Computed values

| Formula | Symmetry | Functional | Result | experimental value |
|---|---|---|---|---|
| tetragonal Sr$_{2}$CuGe$_{2}$O$_{7}$ | P$\bar{4}$2$_{1}$m | r2SCAN | density 4.60 g/cm³; energy above competing phases 49 meV/atom; cohesive energy 5.11 eV/atom | - |
| Sn2O3 | P21/c | r²SCAN+rVV10 | density 6.35 g/cm³; energy above competing phases 15 meV/atom; cohesive energy 4.79 eV/atom | - |
| DyPtIn | P-62m | r2SCAN | density 12.17 g/cm³; energy above competing phases -69 meV/atom; states at Fermi level 0.80 per eV per atom | - |
| tetragonal ordered BeSn$_{0.5}$Si$_{0.5}$P$_{2}$ | I$\bar{4}$ | r²SCAN+rVV10 | density 3.31 g/cm³; energy above competing phases 15 meV/atom; cohesive energy 4.14 eV/atom | - |
| orthorhombic Sc$_{5}$Si$_{4}$ | Pnma | PBEsol | density 3.38 g/cm³; energy above competing phases 24 meV/atom; states at Fermi level 1.04 per eV per atom | - |
| Zr2TcTl | Fm-3m | r2SCAN | density 10.02 g/cm³; energy above competing phases 199 meV/atom; cohesive energy 5.05 eV/atom; states at Fermi level 0.54 per eV per atom | - |
| orthorhombic InSe | Pnnm | r2SCAN | density 5.80 g/cm³; energy above competing phases 36 meV/atom; cohesive energy 3.11 eV/atom | InSe (rhombohedral, R3m): density 5.53 g/cm³ |
| tetragonal ordered Ge$_{0.75}$Si$_{0.25}$ | P$\bar{4}$m2 | r2SCAN | density 4.63 g/cm³; energy above competing phases 8 meV/atom; cohesive energy 4.07 eV/atom | - |